First-principles data

| Formula | System | Theory | Remark | Result |
|---|---|---|---|---|
| CHCHCHCHCCHC adsorbed on the Ir(111) surface | - | RPBE//rev-vdW-DF2 | the same calculation in rev-vdW-DF2 missed its lab check | formation energy w.r.t. CH4(g) + H2(g) 8.83 eV |
| Cl on O's site in amorphous In-Ga-Zn oxide (In:Ga:Zn = 1:2:1) | at an O site originally bonded to Ga at 1.95 Å, Ga at 1.98 Å, Zn at 2.03 Å, In at 2.16 Å, Fermi level at the conduction band minimum, against ½Cl2 and ½O2 | DFT (r2SCAN) | a learned potential made the glass; not checked against measurements; one site in one model; in a larger cell the conduction band may take its electrons | E^f (q = -1) 2.82 eV |